DFT results

- Ni4Cu3(100) surface [I4/mmm], 4.9 Å thick layer: DFT (PBEsol) work function 4.5 eV
- Ca2AgIn [Fm-3m], (110) surface, 7.9 Å film: DFT (PBEsol) work function 3.3 eV
- YPdGe2(001) surface [Cmcm], 6.4 Å thick layer: DFT (PBEsol) work function 4.1 eV
- CrMnAl(100) surface [I4mm], 5.7 Å thick layer: DFT (r2SCAN) (remark: doubtful: the cell's symmetry or starting geometry may have kept it from a lower structure) work function 4.5 eV
- ZrCuGa [F-43m], (110) surface, 6.3 Å film: DFT (PBEsol) work function 4.1 eV
- IrCo4(101) surface [I4/mmm], 7.6 Å thick layer: DFT (LDA) work function 4.4 eV
- Ni2CuAl4 [R3m], (11-20) surface, 6.9 Å film: DFT (PBEsol) work function 4.3 eV
- MoNi2(001) surface [I4/mmm], 5.4 Å thick layer: DFT (r2SCAN) work function 4.0 eV
- Fe4Pt2Pd2Ni [C2/m], (100) surface, 10.7 Å film: DFT (r2SCAN) work function 4.4 eV
- La3Ru2Cu4(010) surface [C2/m], 8.4 Å thick layer: vdW-DF3-opt2 work function 3.6 eV
- TiPtAu [I4mm], (110) surface, 11.8 Å film: HISS+SOC work function 5.0 eV
- ordered In0.5Ga0.5As(010) surface [Amm2], 8.2 Å thick layer: DFT (r2SCAN) work function 4.5 eV